{"compound": "ZnSe", "space_group": "F4̄3m", "system": "P on Se's site at the coherent twin boundary on (111), ortho-twin, in the -1 charge state", "method": "PBEsol on r²SCAN geometries", "remark": "not checked against measurements", "dopant segregation energy at the site closest to the fault plane, taken from the side of the polar fault with the lower dopant energy, negative values meaning segregation is favored [eV]": 0.023, "dopant segregation energy at the most favorable site near the fault, taken from the side of the polar fault with the lower dopant energy, negative values meaning segregation is favored [eV]": 0.006}
{"compound": "InN", "space_group": "P6₃mc", "system": "Be on In's site at the inversion domain boundary of the type IDB* on (10-10), in the q = -1 charge state", "method": "PBEsol on r²SCAN geometries", "remark": "not checked against measurements", "segregation energy at the site closest to the fault plane (negative = bound) [eV]": -0.106}
{"compound": "one platinum atom incorporated on the nickel sublattice of NiAl at 1.4 Å below the aluminum-terminated (100) face", "method": "rev-vdW-DF2", "remark": "this method missed its lab check on pure metals", "E_seg (vs. equivalent site 4.3 Å deep, negative when this site is preferred) [eV]": -0.12}
{"compound": "Mo", "space_group": "Im-3m", "system": "Ti on Mo's site at the coherent twin boundary on (112)", "method": "PBEsol on r²SCAN geometries", "remark": "not checked against measurements", "segregation energy at the site closest to the fault plane (negative = bound) [eV]": 0.130}
{"compound": "Mg-doped Ti(0001) (one substitutional dopant, site 2.2 Å below the surface)", "method": "RPBE on rescaled rev-vdW-DF2 geometries", "remark": "the same calculation in rev-vdW-DF2 missed its lab check on pure metals; magnetic, but relaxed without spin; reference state: magnetic, but relaxed without spin", "E_seg (vs. equivalent site 4.5 Å deep, negative when this site is preferred) [eV]": 0.28}
{"compound": "Ni-doped Pd(111) (one substitutional dopant, site 2.3 Å below the surface)", "method": "rev-vdW-DF2", "remark": "this method missed its lab check on pure metals; magnetic, but relaxed without spin; reference state: magnetic, but relaxed without spin", "E_seg (vs. equivalent site 4.5 Å deep, negative when this site is preferred) [eV]": -0.03}
{"compound": "BAs", "space_group": "F4̄3m", "system": "Sb on As's site at the coherent twin boundary on (111), ortho-twin, in the 0 charge state", "method": "PBEsol on rescaled r²SCAN geometries (VASP)", "remark": "not checked against measurements", "segregation energy at the site closest to the fault plane (negative = bound) [eV]": -0.059}
{"compound": "single Cu-for-Si substitution in the terminating Co/Si plane of CoSi(100)", "method": "r²SCAN+rVV10 on rescaled rev-vdW-DF2 geometries", "remark": "the same calculation in rev-vdW-DF2 missed its lab check on pure metals; the slab may have a lower magnetic state", "E_seg (vs. equivalent site 4.4 Å deep, negative when this site is preferred) [eV]": 0.10}
{"compound": "Al", "space_group": "Fm3̄m", "system": "Ge on Al's site at the coherent twin boundary on (111)", "method": "r²SCAN (VASP)", "remark": "not checked against measurements", "segregation energy at the site closest to the fault plane (negative = bound) [eV]": -0.070}
{"compound": "SiC", "space_group": "F-43m", "system": "Se on Si's site at the coherent twin boundary on (111), a rotation twin, charge 0", "method": "PBEsol on r²SCAN geometries", "remark": "not checked against measurements; a lower structure may be missing", "segregation energy at the site closest to the fault plane (negative = bound) [eV]": 0.214, "ΔE_seg (most favorable site near the fault, negative = segregation favored) [eV]": -0.123}
{"compound": "Ir", "space_group": "Fm-3m", "system": "Zn on Ir's site at the coherent twin boundary on (111)", "method": "RPBE on r²SCAN geometries", "remark": "not checked against measurements", "segregation energy at the site closest to the fault plane (negative = bound) [eV]": -0.160}
{"compound": "GaP", "space_group": "F-43m", "system": "As on Ga's site at the intrinsic stacking fault on (111), charge 0", "method": "HSE06 on r²SCAN geometries (VASP)", "remark": "not checked against measurements", "segregation energy at the site closest to the fault plane (negative = bound) [eV]": -0.183}
{"compound": "N in place of one Ti atom 0.2 Å below the TiN(100) surface", "system": "N moves off-site on relaxation", "method": "BEEF-vdW on rescaled rev-vdW-DF2 geometries", "remark": "the same calculation in rev-vdW-DF2 missed its lab check on pure metals; metastable, as the impurity lies over 1 eV lower away from the site; reference state: run without spin, though it may be magnetic", "E_seg (vs. equivalent site 4.2 Å deep, negative when this site is preferred) [eV]": -0.83}
{"compound": "TiSi₂", "space_group": "Fddd", "system": "Si vacancy at the stacking fault on (001), R = 1/4[110], b < a < c setting", "method": "PBEsol on r²SCAN geometries", "remark": "not checked against measurements", "segregation energy at the site closest to the fault plane (negative = bound) [eV]": -0.039, "ΔE_seg (most favorable site near the fault, negative = segregation favored) [eV]": -0.066}
{"compound": "Ru", "space_group": "Fm3̄m", "system": "Si on Ru's site at the intrinsic stacking fault on (111)", "method": "r²SCAN (VASP)", "remark": "not checked against measurements; the reference site may not be converged", "segregation energy at the site closest to the fault plane (negative = bound) [eV]": 0.266, "ΔE_seg (most favorable site near the fault, negative = segregation favored) [eV]": -0.047}
{"compound": "N in place of one Ta atom 0.6 Å below the N-terminated ε-TaN(10-11) surface", "system": "N moves off-site on relaxation", "method": "r²SCAN+rVV10 on rescaled rev-vdW-DF2 geometries", "remark": "the same calculation in rev-vdW-DF2 missed its lab check on pure metals; metastable, as the impurity lies over 1 eV lower away from the site; reference state: metastable, as a structure with a displaced host atom lies over 1 eV lower", "E_seg (vs. equivalent site 3.7 Å deep, negative when this site is preferred) [eV]": -3.91}